Compound; Symmetry; System; Method; Remark; Result
InGa₃N₄; #8; neutral Vac_N, 2a position, fractional coordinates 0.43, 0, 0.74, nitrogen-rich environment; DFT-r2SCAN; -; formation energy 1.64 eV
Cs₂Rb₃Br₅; #12; Vac_Br, 2d position, fractional coordinates 0, 0.5, 0.5; r2SCAN+rVV10 with HSE06 band edges; -; "unpaired electrons (charge +1) 0.00; unpaired electrons (charge 0) 1"
α-PbO2-type GeO2; Pbcn; N on O's site; r2SCAN with HSE06 band edges; -; "transition level above valence band (+3/+2) 0.25 eV; transition level below conduction band (+3/+2) 3.73 eV; transition level above valence band (+2/+1) 1.02 eV; transition level below conduction band (+2/+1) 2.96 eV; transition level above valence band (+1/0) 1.04 eV; transition level below conduction band (+1/0) 2.93 eV"
scheelite-type KReO₄; -; (101) face, terminated by O over O, Re and O; DFT-r2SCAN; -; "filled surface states above valence top 0.45 eV; tensile surface stress averaged over directions 0.1 N/m"
GeSb2Te4; R3m; interstitial H; r2SCAN+rVV10 with HSE06 band edges; further charges may be stable; "transition level above valence band (+1/-1) 0.05 eV; transition level below conduction band (+1/-1) 0.35 eV"
AgBiF₄; #123; Sr_Ag, in the growth regime where the defect forms most readily; r2SCAN with HSE06 band edges; -; "formation energy with Fermi level at valence band top (charge +1) -1.11 eV; formation energy with Fermi level at valence band top (charge 0) 2.69 eV"
diamond cubic Si; Fd-3m; Se on Si's site next to Te on Si's site; DFT-r2SCAN; -; "binding energy (positive if they attract) (Se_Si(+1) + Te_Si(+1) → Se_Si–Te_Si(+2)) 1.25 eV; binding energy (positive if they attract) (Se_Si(0) + Te_Si(+1) → Se_Si–Te_Si(+1)) 1.40 eV; binding energy (positive if they attract) (Se_Si(0) + Te_Si(0) → Se_Si–Te_Si(0)) 1.37 eV"
Mg2CdSeS2; Cmc21; (110) surface, ending in MgS over CdSe; r2SCAN+rVV10; -; tensile surface stress averaged over directions 0.3 N/m
TlBiS₂; #166; Vac_Bi, in the growth regime where the defect forms most readily; r2SCAN+rVV10 with HSE06 band edges; further charges may be stable; "formation energy with Fermi level at valence band top (charge +3) 1.58 eV; formation energy with Fermi level at valence band top (charge +2) 1.73 eV; formation energy with Fermi level at valence band top (charge +1) 1.38 eV; formation energy with Fermi level at valence band top (charge -3) 1.74 eV"
Sc5Bi3S; P63/mcm; (0001) surface, ending in ScS (out of Sc2S) over Sc3Bi3 and, on the other side, ending in Sc (out of Sc2S) over Sc3Bi3; DFT-r2SCAN; -; "mean surface energy 0.83 J/m²; mean tensile surface stress averaged over directions 0.9 N/m"
NdOCl; P4/nmm; (001) surface, ending in Cl over Nd, from the bulk band edges; DFT-HSE06; 4f levels left out; ionization potential 8.16 eV
BaGe₂P₂; #105; (001) face, terminated by half a plane of Ba over Ba and 2 Ge, from the bulk band edges; DFT-r2SCAN; -; ionization potential 2.40 eV